HSE06 run on Cu4Ni2Y, (101) surface slab, ≈8-Å-thick layer with the outermost Cu substituted by Ag, indices in the ordered crystal's lattice basis finished: density of states within about 0.2 eV of the Fermi energy = 0.343 states/eV per atom